Computed values

When L12 Ni3Au is calculated with HSE06, the heat of formation is 0.11 eV per atom.

When CaCdZn5Se7 (space group R3m) is calculated with PET-OMat-S (machine-learned potential), the average volume per atom is 26.0 Å³ per atom.

When CuAlTe2 (space group R3m) (+3% uniaxial strain along [1-100]) is calculated with HSE06, the minimum optical phonon frequency ω_min at the Γ point (imaginary modes negative) is 41.71 cm⁻¹.

When MgZrAuAg (space group F-43m) is calculated with LDA (VWN), the calculated band gap is 0.00 eV.

We ran LDA on RhCa3Sr (space group Pm-3m, cubic) and found that its average volume per atom is 33.2 Å³ per atom.

We ran r2SCAN on Pb2CaBr2Cl4 (space group Cm, monoclinic) (remark: doubtful: it includes the strain energy of another functional's geometry) and found that its CaPb2Br6–CaPb2Cl6 mixing energy (C2/m endmembers as reference) is -0.131 meV per atom.

We ran HSEsol on CdAlSiN3 (space group P21) (-1.5% biaxial strain in the (100) plane) and found that its calculated E_g^dir is 4.329 eV, its E(ε) − E(0) is 6.217 meV per atom and its mean in-plane normal stress in the tension-positive convention is -5.997 GPa.

When LiYSTe (space group P3m1) is calculated with PBEsol, the average volume per atom is 25.8 Å³ per atom.

We ran PBEsol on CsNaNb2O6 (space group Pm) (remark: doubtful: it relaxed to a cell whose proportions differ from the given one's by over 8%) and found that its minimum optical phonon frequency ω_min at the Γ point (imaginary modes negative) is 79.39 cm⁻¹, its relative permittivity ε_r (electronic contribution, averaged over directions) is 4.370 and its n_∞ (orientational average) is 2.091.

When Mg4As2O (space group I4/mmm, tetragonal) is calculated with PBEsol, the electron effective mass m* is 0.27 mₑ.

We ran HSE12 on Y2ZnSi (space group Amm2) and found that its calculated band gap is 0.00 eV.

We ran r2SCAN+rVV10 on beta-plumbous oxide (space group Pbcm, orthorhombic) (biaxial ε_∥ = -0.5%, (100) plane) and found that its minimum optical phonon frequency ω_min at the Γ point (imaginary modes negative) is 58.82 cm⁻¹.

When VW2NbSi8 (space group P4/mmm) is calculated with PET-OMat-S (machine-learned potential), the bulk modulus K is 188 GPa.

We ran PBEsol on Nb2SrS6 (space group C2/m, monoclinic) (remark: without LO-TO splitting) and found that its highest Γ-point phonon frequency is 439 cm⁻¹.

When Ag4Cl3Br (space group I-42m, tetragonal) (uniaxial [001] strain of +1.5%) is calculated with r2SCAN, the lattice parameter a is 6.005 Å, the lattice constant c is 12.28 Å, the density is 4.632 g cm⁻³, the average nearest-neighbor distance ⟨d_NN⟩ is 2.607 Å, the minimum distance from Ag to its nearest neighbors is 2.592 Å and the maximum distance from Ag to its first-shell neighbors is 2.701 Å.

When Mg2Zr3In3 (space group C222) is calculated with r2SCAN, the average volume per atom is 22.4 Å³ per atom.